Computed values

Formula, Space group, System, Theory, Remark, Result
alpha-quartz SiO2, -, "Fe substitutional on Si (Fe_Si), charge 0, spin 2, about C2 symmetry, nucleus: O with 2 Si at 1.61 Å, 3.97 Å from the atom with the most spin, mean of 2 alike", r2SCAN on HSE06 geometries, -, ¹⁷O C_Q -5.09 MHz; N↑ − N↓ in the atom's Voronoi cell 0.002 electrons
α-Al2O3, "R-3c, #167", "F substitutional on O (F_O), charge 0, spin 1/2, about C2 symmetry, nucleus: O with 4 Al at 1.82 to 2.03 Å, 1.99 Å from the atom with the most spin, mean of 2 alike", r2SCAN on HSE06 geometries, this charge is never the stable one, ¹⁷O C_Q 2.05 MHz; N↑ − N↓ in the atom's Voronoi cell 0.088 electrons
monoclinic HfO2, "P2_1/c, #14", "Mo in an interstitial position (Mo_i), charge +1, spin 1/2, about C1 symmetry, nucleus: O with 4 Hf at 2.15 to 2.40 Å and 1 Mo at 2.20 Å, 2.2 Å from the atom with the most spin", r2SCAN on HSE06 geometries, -, ¹⁷O C_Q -2.14 MHz; N↑ − N↓ in the atom's Voronoi cell 0.021 electrons
InGaZnO4, "P2/m, #10", "Pt substitutional on Ga (Pt_Ga), Ga and Zn ordered in rows, charge 0, spin 1/2, about Cs symmetry, nucleus: O with 2 Ga at 1.88 to 2.15 Å and 2 Zn at 1.99 Å, 3.61 Å from the atom with the most spin", PBEsol on HSE06 geometries, "the sign means little, as η is near 1", ¹⁷O C_Q -2.33 MHz
rutile TiO2, "P4_2/mnm, #136", "Ti vacancy (V_Ti), charge 0, spin 1, about C1 symmetry, nucleus: O with 1 O at 1.21 Å and 2 Ti at 2.41 to 2.61 Å, 1.21 Å from the atom with the most spin", r2SCAN on HSE06 geometries, the state is in doubt, ¹⁷O C_Q -10.0 MHz; N↑ − N↓ in the atom's Voronoi cell 0.818 electrons
cubic In2O3, -, "Sc substitutional on In (Sc_In), charge +1, spin 1/2, on the In site with 6 O at a mean 2.19 Å, about C1 symmetry, nucleus: O with 1 Sc at 2.19 Å and 3 In at 2.21 to 2.52 Å, with the most spin", r2SCAN on HSE06 geometries, -, ¹⁷O C_Q -9.37 MHz; N↑ − N↓ in the atom's Voronoi cell 0.576 electrons
monoclinic ZrO2, P21/c, "Sn on Zr's site, charge +1, spin 1/2, about C1 symmetry, nucleus: O with 2 Zr at 2.07 to 2.10 Å and 1 Sn at 2.11 Å, 2.71 Å from the atom with the most spin", r2SCAN on HSE06 geometries, -, ¹⁷O C_Q -1.34 MHz; N↑ − N↓ in the atom's Voronoi cell 0.063 electrons
sinoite (Si2N2O), -, "B–vacancy defect pair (B_Si–V_N), charge -1, spin 1/2, about C1 symmetry, nucleus: O with 2 Si at 1.61 to 1.65 Å, 4.71 Å from the atom with the most spin", r2SCAN on HSE06 geometries, this charge is never the stable one, ¹⁷O C_Q -4.64 MHz; N↑ − N↓ in the atom's Voronoi cell 0.036 electrons
wurtzite ZnO, "P6_3mc, #186", "Mn substitutional on Zn (Mn_Zn), charge +1, spin 2, about Cs symmetry, nucleus: O with 1 Mn at 1.90 Å and 3 Zn at 2.02 to 2.07 Å, 1.9 Å from the atom with the most spin", r2SCAN on HSE06 geometries, -, ¹⁷O C_Q -1.89 MHz; N↑ − N↓ in the atom's Voronoi cell 0.055 electrons
tetragonal GeO2, -, "Cu substitutional on Ge (Cu_Ge), charge -1, spin 1, about D2h symmetry, nucleus: O with 3 Ge at 1.89 Å, 4.35 Å from the atom with the most spin, mean of 2 alike", r2SCAN on HSE06 geometries, -, ¹⁷O C_Q 7.88 MHz; N↑ − N↓ in the atom's Voronoi cell 0.016 electrons
hafnon (HfSiO4), -, "N substitutional on O (N_O), charge 0, spin 1/2, about Cs symmetry, nucleus: O with 1 Si at 1.63 Å and 2 Hf at 2.11 to 2.28 Å, 2.82 Å from the atom with the most spin, mean of 2 alike", DD-PBE0 on HSE06 geometries, "the sign means little, as η is near 1", ¹⁷O C_Q 2.75 MHz
ordered Hf0.5Zr0.5O2, "Pc, #7", "O–O defect pair (O_i–O_i), polar orthorhombic phase, Hf and Zr in alternate (001) planes, charge +1, spin 1/2, about C1 symmetry, nucleus: O with 1 O at 1.32 Å, 1 Zr at 2.18 Å and 1 Hf at 2.19 Å, part of the defect and with the most spin", r2SCAN on HSE06 geometries, "this charge is never the stable one; the sign means little, as η is near 1", ¹⁷O C_Q 12.0 MHz
beta-Ga2O3, -, "Na substitutional on Ga (Na_Ga), charge -1, spin 1/2, on the Ga site with 6 O at a mean 2.00 Å, about C1 symmetry, nucleus: O with 2 Ga at 1.90 to 2.05 Å and 1 Na at 2.28 Å, with the most spin", r2SCAN on HSE06 geometries, -, ¹⁷O C_Q -12.1 MHz; N↑ − N↓ in the atom's Voronoi cell 0.775 electrons